Calculated properties

When the step RhH(CO)4* + O* → RhH(CO)3* + CO2* on Rh(111) with a preadsorbed O coverage of 10.2 nm⁻² (1.57 nm² cell) is calculated with harmonic transition-state theory on optB88-vdW//rev-vdW-DF2 (remark: the same calculation in rev-vdW-DF2 missed its lab check on clean surfaces' barriers; it may split as it lands; the barrier may be too high, as the path starts above the reactants' lowest state; may be too fast, as any rise to the separated fragments isn't counted), the log10 of the forward rate constant in s⁻¹ (200 °C, per site at unit coverages) is -3.3, the log10 of the forward rate constant in s⁻¹ (300 °C, per site at unit coverages) is -0.5 and the log10 of the forward rate constant in s⁻¹ (400 °C, per site at unit coverages) is 1.5.
When the reaction Ru(cymene)(chd)* + O* → Ru(cymene)* + cyclo[CH(O)CH2CH2CHCHCH]* on Ru(10-15) precovered with 5.9 O per nm² (1.69 nm² cell, chd: 1,3-cyclohexadiene, cymene: p-cymene) is calculated with harmonic transition-state theory on r2SCAN+rVV10//rev-vdW-DF2 (remark: the same calculation in rev-vdW-DF2 missed its lab check on clean surfaces' barriers; the layer rearranges into a higher form than its reference, and a lower one may exist; an adsorbate's ring lies on the surface, and has nearly left its metal; an adsorbed state may be short-lived; it may split as it lands; the barrier may be far too high, as the path may not begin at the reactant's lowest pose; the search may have missed a lower arrangement of the layer; a lower path, on which other bonds change too, may exist; an earlier saddle may be higher; may be too fast, as any rise to the separated fragments isn't counted), the log10 of the forward rate constant in s⁻¹ (200 °C, per site at unit coverages) is -13.3, the log10 of the forward rate constant in s⁻¹ (300 °C, per site at unit coverages) is -8.4 and the log10 of the forward rate constant in s⁻¹ (400 °C, per site at unit coverages) is -4.9.
When Ir(acac)3* -> Ir(CH3C(O)CC(CH3)O)(acac)2* + H* on Ir(111), CO precoverage 3.7 per nm² (1.61 nm² cell, acac: acetylacetonate) is calculated with harmonic transition-state theory on rev-vdW-DF2 (remark: this method missed its lab check on clean surfaces' barriers; may be too fast, as any rise to the separated fragments isn't counted), the log10 of the forward rate constant in s⁻¹ (200 °C) is 9.0, the log10 of the forward rate constant in s⁻¹ (300 °C) is 9.8 and the log10 of the forward rate constant in s⁻¹ (400 °C) is 10.3.